Computed values

According to DFT-PBE, Ni12EuB6 (R-3m, #166) has a largest atomic magnetic moment of 6.61 μ_B, a magnetisation μ_0M of 0.00 T, a magnitude of the spin polarization at the Fermi level of 0.0 % and an energy of the lowest non-ferromagnetic order relative to the ferromagnetic state of -3 meV per magnetic atom.